Task: estimate the LAK on r²SCAN geometries result for an O atom (neighbours Ga at 1.88 Å (which has 3 O), Ga at 1.90 Å (4 O), Ga at 1.98 Å (5 O), In at 2.63 Å (6 O); 3.23 Å from the defect) at an O vacancy (charge +1; the missing O was bonded to 1 Ga and 3 Zn; nearest metals Ga at 1.6 Å, Zn at 2.0 Å, Zn at 2.7 Å, Zn at 2.8 Å and Ga at 3.6 Å) in InGaZnO4 in the amorphous phase (remark: a learned potential made the glass; this form is never the stable one in HSE06).
Answer: Ns↑ − Ns↓ in the atom's PAW sphere 0.003 electrons and p-orbital spin population in the atom's PAW sphere 0.059 electrons